Calculated properties

We ran GW (G0W0 from r²SCAN) on Cd5HgS3TeSe2 (space group Cm) (-2.4% biaxial strain in the (001) plane) and found that its calculated electronic band gap is 1.03 eV.
We ran PBEsol on Ta4Co7Ag (space group R-3m) (uniaxial strain ∥ [1-100]: -1%) and found that its D(E) averaged from about 0.4 eV below to about 0.4 eV above EF is 1.355 states/eV per atom, its spin polarisation of the electronic states near the Fermi level is -3.04 %, its largest local spin magnetic moment μ_spin is 0.144 Bohr magnetons, its E_strain is 1.241 meV/atom and its longitudinal stress in uniaxial tension (+) or compression (−) is -3.266 GPa.
We ran N12 on ZrTiNi2Si2 (space group P-4m2) and found that its calculated electronic band gap is 0.52 eV.
We ran r2SCAN on FeCo2Al3 (space group I4/mmm) and found that its heat of formation is -0.42 eV per atom.
When CaAgTeBr (space group R-3m) (using the CaAgTeI cell parameters) is calculated with rev-vdW-DF2, the me* is 0.26 m0.
We ran HSE06 on W2IrRh3Al2 (space group Cmcm) (remark: doubtful: it includes the strain energy of another functional's geometry) and found that its relative energy E_rel (reference: I4mm ordering) is -0.932 meV/atom.
We ran r2SCAN on Mn3Sn (space group Fm-3m) (remark: not the ground state) and found that its net spin moment is 2.76 Bohr magnetons per atom.
When Ru7Co (space group Fm-3m) is calculated with r2SCAN, the V/N is 13.2 Å³/atom.
We ran MACE-MPA-0 (machine-learned potential) on CdHfNbC (space group P2/m) and found that its modulus of rigidity (Hill average) is 58.39 GPa, its E_VRH is 150.7 GPa, its Poisson's ratio νH in the Hill approximation is 0.291, its vL (polycrystal) is 4.527 km s⁻¹, its transverse sound velocity vt of the polycrystalline aggregate is 2.459 km s⁻¹ and its ΘD (elastic) is 317.6 K.
We ran M08-SO on Gd2Zr2O7 (space group C2/m) and found that its calculated electronic band gap is 7.94 eV.
We ran HSEsol on NiAlGe (space group F-43m) and found that its D(E) averaged from about 0.2 eV below to about 0.2 eV above EF is 0.257 states/eV per atom and its ⟨vF⟩ is 11.69 10⁵ m/s.
We ran PBEsol+SOC on CuCoSn4 (space group I422) and found that its D(E) averaged from about 0.2 eV below to about 0.2 eV above EF is 0.589 states/eV per atom.
We ran LDA on ordered In2.5Ga0.5Te4 (space group I-4) (at 0.5 GPa) and found that its D(E) averaged from about 0.4 eV below to about 0.4 eV above EF is 0.302 states/eV per atom.
We ran HSE12s on EuSrTi2O6 (space group I-42m) (at 6 GPa) and found that its largest local spin magnetic moment μ_spin is 6.710 Bohr magnetons.
When Pb4HgTe5 (space group I4/mmm) is calculated with PET-MAD-S 1.6 (machine-learned potential), the heat of formation is -0.42 eV per atom.
When Hf2Ti3CN4 (space group I4mm) is calculated with r2SCAN, the D(E) averaged from about 0.2 eV below to about 0.2 eV above EF is 0.369 states/eV per atom.